TiCrGa$_6$ (space group P4/mmm)
functional: GGA-PBEsol
atomic volume: 14.8 Å^3/atom

Sc$_3$Co$_2$Al$_4$ (space group P$\bar{6}$), point defect Co$_{\mathrm{Al}}^{0}$ (11-fold site), 27-atom cell
functional: PBEsol+DMFT
highest long-lived on-site d-electron moment in the paramagnetic (PM) phase: 0.435 μB
largest instantaneous d-shell moment m$_{inst}$: 1.475 μB

Hf2Sn2S3Se5 (space group P3m1), neutral Hf interstitial, 36-atom cell, from the pure elements
functional: PET-OMAD-S+D3(BJ) (machine-learned potential)
defect formation enthalpy ΔH$_f$: -2.96 eV

6H-ZnS (space group P63mc), Pt substituting for Zn (site 1 of 3), 16.7% Pt
functional: HSE
remark: doubtful: the run may have ended in a false, metastable or unconverged electronic or spin state
theoretical energy separation between the highest filled and lowest empty states: 0.000 eV

CaB$_2$SnO$_6$ (space group R$\bar{3}$), point defect V$_{\mathrm{B}}^{0}$, 40-atom cell
functional: r²SCAN
average displacement of first-nearest-neighbor atoms away from the defect site: 0.092 Å
largest displacement magnitude among host-lattice atoms: 0.322 Å

AgGaBr$_2$I$_2$ (space group P1), point defect V$_{\mathrm{Ag}}^{0}$, 30-atom cell
functional: r²SCAN
theoretical largest energy gap near the Fermi level: 3.030 eV
theoretical energy separation between the highest filled and lowest empty states: 0.000 eV

YCd$_2$SbO$_6$ (space group R3), point defect V$_{\mathrm{Cd}}^{0}$ (site 2 of 2), 40-atom cell, from the pure elements
functional: PET-OMat-S (machine-learned potential)
defect formation enthalpy ΔH$_f$: 4.55 eV

Ba4Zn4P2BiSbO2 (space group P1)
functional: HSE
remark: doubtful: it includes the strain energy of another functional's geometry
mixing energy relative to Ba$_2$Zn$_2$PSbO and Ba$_2$Zn$_2$PBiO in the Cm structure: 0.393 meV/atom

ordered Hf$_{0.25}$Zr$_{0.75}$Re$_2$ (space group P3m1)
functional: vdW-DF-C09
electronic density of states near the Fermi level (within about 0.4 eV): 0.928 states/eV per atom

VZn3Pt5 (space group Imm2)
functional: r²SCAN
remark: doubtful: the cells may be in different spin or electronic states, so their differences needn't come from the stated change
enthalpy of formation: -0.44 eV per atom

ordered RuGe$_{0.5}$Sn$_{0.5}$ (space group P4/mmm)
functional: r²SCAN
atomic volume: 15.1 Å^3/atom

Pd$_3$AuSn, film, in (001) orientation,, about 9 Å thick (on the ordered crystal's own axes), with Ag for the outermost Sn
functional: r²SCAN
theoretical E$_{gap}$: 0.00 eV

Sc$_3$Rh (space group Pnma), point defect Lu$_{\mathrm{Sc}}$ (12-fold site), 1 in 24
functional: r²SCAN
electronic density of states near the Fermi level (within about 0.4 eV): 0.944 states/eV per atom

Cs$_2$AcYTe$_4$ (space group Imm2)
functional: MACE-MPA-0 (machine-learned potential)
K$_0$: 24 GPa

Hf$_4$BN$_3$ (space group Pm$\bar{3}$m), point defect N$_{\mathrm{i}}^{0}$, 32-atom cell
functional: r²SCAN
electronic density of states near the Fermi level (within about 0.4 eV): 0.233 states/eV per atom

beta-MoB$_2$, point defect Ga$_{\mathrm{Mo}}$, 1 in 8
functional: r²SCAN
ΔE$_{sub}$: 3.33 eV